## Cd4Zn4STe7 (No. 8), +1% biaxial strain in the (100) plane
GGA-PBE results
energy difference ΔE with respect to the unstrained lattice: 1.148 meV/atom
mean in-plane stress (negative in compression): 0.580 GPa

## M'-YTaO4 (No. 13), -3.6% biaxial strain in the (001) plane, other dimensions held
GGA-PBEsol results
remark: doubtful
energy difference ΔE with respect to the unstrained lattice: 40.27 meV/atom

## TiSnSe4 (P3m1), +1% biaxial strain in the (0001) plane
LDA results
energy difference ΔE with respect to the unstrained lattice: 1.423 meV/atom
mean in-plane stress (negative in compression): 1.048 GPa

## In2Ga2Se3Te, 2D form, +0.75% biaxial strain in its plane
MACE-MPA-0+D3(BJ) (machine-learned potential) results
energy difference ΔE with respect to the unstrained lattice: 0.880 meV/atom
mean normal membrane stress (tension positive): 0.541 N/m

## Co2PtNi (No. 12), +3.6% biaxial strain in the (001) plane
MACE-MPA-0 (machine-learned potential) results
energy difference ΔE with respect to the unstrained lattice: 28.12 meV/atom
mean in-plane stress (negative in compression): 9.361 GPa

## KCdSb (No. 129), -3% biaxial strain in the (001) plane, other dimensions held
LDA results
energy difference ΔE with respect to the unstrained lattice: 13.79 meV/atom
mean in-plane stress (negative in compression): -2.622 GPa

## In7P4As3 (No. 8), -1.2% biaxial strain in the (001) plane
PET-MAD-S 1.6 (machine-learned potential) results
energy difference ΔE with respect to the unstrained lattice: 2.946 meV/atom
mean in-plane stress (negative in compression): -1.452 GPa

## Ga2Al2P3As (Pm), +3.6% biaxial strain in the (100) plane, other dimensions held
PET-OMAD-S (machine-learned potential) results
energy difference ΔE with respect to the unstrained lattice: 29.77 meV/atom
mean in-plane stress (negative in compression): 5.870 GPa

## Cs2HgF4 (I4/mmm), +1.5% biaxial strain in the (001) plane
MACE-MPA-0+D3(BJ) (machine-learned potential) results
energy difference ΔE with respect to the unstrained lattice: 1.681 meV/atom
mean in-plane stress (negative in compression): 0.770 GPa

## η-AuSn4 (No. 68), -0.75% biaxial strain in the (001) plane
GGA-PBE results
remark: doubtful
energy difference ΔE with respect to the unstrained lattice: 0.252 meV/atom

## Ge2As2Te5 (No. 164), +0.8% biaxial strain in the (0001) plane
rev-vdW-DF2 results
energy difference ΔE with respect to the unstrained lattice: 0.897 meV/atom
mean in-plane stress (negative in compression): 0.667 GPa

## GaPb3 (No. 194), +3% biaxial strain in the (0001) plane
SCAN results
remark: doubtful
energy difference ΔE with respect to the unstrained lattice: 11.70 meV/atom

## Zn2SSe (No. 115), +2.4% uniaxial strain along [001], other dimensions held
PET-OMat-S (machine-learned potential) results
energy difference ΔE with respect to the unstrained lattice: 3.316 meV/atom
uniaxial normal stress (compression negative): 2.014 GPa

## HfSiO4 (No. 216), -1.2% uniaxial strain along [111]
GGA-PBEsol results
energy difference ΔE with respect to the unstrained lattice: 0.832 meV/atom
uniaxial normal stress (compression negative): -0.922 GPa

## GeSc2SeTe3 (No. 44), +0.8% uniaxial strain along [010]
GGA-PBEsol results
energy difference ΔE with respect to the unstrained lattice: 0.588 meV/atom
uniaxial normal stress (compression negative): 1.046 GPa

## GeSi5 (No. 156), +2.25% biaxial strain in the (0001) plane, other dimensions held
Tersoff (force field) results
energy difference ΔE with respect to the unstrained lattice: 14.39 meV/atom
mean in-plane stress (negative in compression): 4.783 GPa

## CuH2AsO4 (No. 33), -1.5% uniaxial strain along [010]
PET-OMAD-S (machine-learned potential) results
energy difference ΔE with respect to the unstrained lattice: 0.312 meV/atom
uniaxial normal stress (compression negative): -0.536 GPa

## Sn2Ge3Si3 (No. 8), +0.8% uniaxial strain along [001]
r2SCAN+rVV10 results
energy difference ΔE with respect to the unstrained lattice: 0.412 meV/atom
uniaxial normal stress (compression negative): 0.784 GPa

## Al13Os4 (No. 12), +3.6% shear strain between [001] and [010]
PET-OMAD-S (machine-learned potential) results
energy difference ΔE with respect to the unstrained lattice: 4.974 meV/atom
stress in shear: 2.924 GPa

## In3NAs2 (Imm2), +2% biaxial strain in the (001) plane
GGA-PBEsol results
energy difference ΔE with respect to the unstrained lattice: 4.244 meV/atom
mean in-plane stress (negative in compression): 1.514 GPa

## ScTaO4 (No. 30), +0.8% uniaxial strain along [001]
GGA-PBE results
energy difference ΔE with respect to the unstrained lattice: 0.398 meV/atom
uniaxial normal stress (compression negative): 1.330 GPa

## CuAlC2O6 (R-3), +0.75% biaxial strain in the (0001) plane
WC results
energy difference ΔE with respect to the unstrained lattice: 0.938 meV/atom
mean in-plane stress (negative in compression): 2.181 GPa

## HfMoN2 (No. 187), -3% uniaxial strain along [1-100], other dimensions held
MACE-MPA-0 (machine-learned potential) results
energy difference ΔE with respect to the unstrained lattice: 14.75 meV/atom
uniaxial normal stress (compression negative): -15.29 GPa

## BaSrPb2O6 (No. 44), +1.5% shear strain between [100] and [010]
PET-MAD-S 1.6 (machine-learned potential) results
energy difference ΔE with respect to the unstrained lattice: 0.444 meV/atom
stress in shear: 0.596 GPa

## PtSSe, sheet, +3% biaxial strain in its plane
LDA results
energy difference ΔE with respect to the unstrained lattice: 20.70 meV/atom
mean normal membrane stress (tension positive): 2.920 N/m

## Ge4Se3Te (No. 6), -3% biaxial strain in the (001) plane
rev-vdW-DF2 results
energy difference ΔE with respect to the unstrained lattice: 14.81 meV/atom
mean in-plane stress (negative in compression): -3.346 GPa

## MgScSe2I (No. 119), +1.5% shear strain between [001] and [100]
PET-OMAD-S (machine-learned potential) results
energy difference ΔE with respect to the unstrained lattice: 0.276 meV/atom
stress in shear: 0.200 GPa

## sinoite (Si2N2O), -1% biaxial strain in the (100) plane
r²SCAN results
energy difference ΔE with respect to the unstrained lattice: 2.380 meV/atom
mean in-plane stress (negative in compression): -2.977 GPa

## Hf2NbN3 (No. 164), +4.5% uniaxial strain along [0001], other dimensions held
GGA-PBE results
remark: doubtful
energy difference ΔE with respect to the unstrained lattice: 29.06 meV/atom

## TaNbMo3 (No. 160), +2.4% uniaxial strain along [1-100]
PET-OMat-S (machine-learned potential) results
energy difference ΔE with respect to the unstrained lattice: 5.531 meV/atom
uniaxial normal stress (compression negative): 4.277 GPa

## Si2GeP4 (P21/m), +3% uniaxial strain along [001]
r²SCAN results
energy difference ΔE with respect to the unstrained lattice: 4.385 meV/atom
uniaxial normal stress (compression negative): 2.147 GPa

## MoWS4, 2D form, +6% biaxial strain in its plane
GGA-PBEsol results
energy difference ΔE with respect to the unstrained lattice: 100.8 meV/atom
mean normal membrane stress (tension positive): 8.552 N/m